Simulation summary

CaTi$_{2}$Ga$_{4}$ intermetallic (#139) by GGA-PBEsol → compression modulus 89 GPa
Sr5Ca2 (C2/m), (110) surface, 10.6 Å film by GGA-PBEsol → electronic DOS in a window of about ±0.2 eV centered on the Fermi energy 1.394 states/eV per atom